Formula; Symmetry; System; Functional; Remark; Result; lab value
layered LiTiO2; R-3m; +1.6% uniaxial strain along [1-100]; PBE; doubtful: it includes the strain energy of another functional's geometry; energy difference ΔE with respect to the unstrained lattice -0.846 meV/atom; -
tetragonal SnSi3; P-4m2; shear strain of +2.4% between the [001] and [100] directions; PBEsol; -; "energy difference ΔE with respect to the unstrained lattice 2.227 meV/atom; σ_shear 1.325 GPa"; -
Ni2AuSn; P42/mmc; -; PBE; -; "electronic density of states near the Fermi level (within about 0.4 eV) 0.609 states/eV per atom; G_Hill 28.51 GPa; Young's modulus (Voigt–Reuss–Hill average) 80.19 GPa; ΔE vs. Fm-3m order 58.53 meV/atom"; -
orthorhombic NbV2TiSi4; Pmm2; -; PET-MAD-S 1.6 (machine-learned potential); -; lowest optical-branch frequency at the BZ center (negative for an imaginary mode) -58.52 cm^-1; -
rhombohedral AgNaClBr; R3m; +3% isotropic strain within the (0001) plane; PBE; -; "lowest optical-branch frequency at the BZ center (negative for an imaginary mode) 47.42 cm^-1; mean clamped-ion dielectric constant 3.623"; -
tetragonal SnPbCs2Br6; P4/mmm; +1.2% uniaxial deformation along [100]; CHGNet 0.3.0 (machine-learned potential); -; "energy difference ΔE with respect to the unstrained lattice 0.293 meV/atom; tension-positive uniaxial stress 0.195 GPa"; -
trigonal ZnCoO2; P3m1; -2.4% isotropic strain within the (0001) plane; rigid-ion Morse (force field); -; volume 12 Å³/atom; -
tetragonal NbN; I4_1md; -; PBE; doubtful; "mean clamped-ion dielectric constant 24.41; long-wavelength index of refraction (isotropic average) 4.940"; -
simple cubic Sn; -; -; PBEsol; -; electronic density of states near the Fermi level (within about 0.4 eV) 0.582 states/eV per atom; -
cubic GaAl3As4; P-43m; -1.5% isotropic strain within the (111) plane; r2SCAN; -; computed bandgap energy 1.5 eV; unstrained Ga0.25Al0.75As (alloy, F-43m): band gap = 2.0 eV (300 K, indirect, Schottky barrier photoresponse)
rhombohedral TaTiC2; R-3m; +0.5% isotropic strain within the (0001) plane; PBEsol; -; computed bandgap energy 0.0 eV; -
CoN2; P-3m1; -; vdW-DF-cx; -; volume 8 Å³/atom; -
orthorhombic Ni13La15Er; Amm2; -; PBE; -; "unit-cell edge length a 10.62 Å; b lattice parameter 16.11 Å; lattice parameter c 7.807 Å"; -
monoclinic In8TeSeS6; Cm; -0.5% isotropic strain within the (010) plane; r2SCAN; -; average electron effective mass 0.42 m0; -
orthorhombic Bi2Cu2AgNi3; Pmm2; -; PBE; -; electronic density of states near the Fermi level (within about 0.2 eV) 0.623 states/eV per atom; -
trigonal Sn6C5Ge; P3m1; -; rev-vdW-DF2; doubtful; electronic density of states near the Fermi level (within about 0.4 eV) 0.186 states/eV per atom; -
tetragonal Pb2MnCa; I-4m2; +2% isotropic strain within the (001) plane; LDA; -; "electronic density of states near the Fermi level (within about 0.2 eV) 0.768 states/eV per atom; largest single-site spin moment (m_max) 4.215 μB"; -
cubic LaCd4K; F-43m; -; AM05; -; electronic density of states near the Fermi level (within about 0.2 eV) 0.738 states/eV per atom; -
rhombohedral Bi2In2Te3; R-3m; -; PBE+D3(BJ); -; volume 31 Å³/atom; -
CuPt-ordered GaInP2; -; -; PBEsol; -; average electron effective mass 0.08 m0; GaInP2 (partially ordered, R3m): electron mass = 0.08 m_e (film, from linear shift of interface free-electron to acceptor line in GaAs/GaInP2 heterostructure, magneto-photoluminescence)
HgZnSe2; P3m1; -; SevenNet-0 (machine-learned potential); -; volume 27 Å³/atom; -
HfZrO4; P21/c; +1.5% biaxial strain in the (001) plane; PBEsol; -; "longest Zr–X distance (X = first-shell neighbor) 2.117 Å; lattice strain perpendicular to the (001) planes -1.224 %"; -
MnP-type FeP; -; -2% isotropic strain within the (010) plane; PBE; -; "longest P–X distance (X = first-shell neighbor) 2.587 Å; lattice strain perpendicular to the (010) planes 1.995 %"; -
Ga4TeSe2S; P3m1; -4.5% biaxial strain in the (0001) plane, other dimensions held; HSE06; -; computed Eg^dir 1.340 eV; -